BaN3V (Cmcm, #63), (100) surface plane, film 4.2 angstroms in thickness
functional: MS0
remark: doubtful: so small a gap may close between the k-points
calculated band gap: 0.05 eV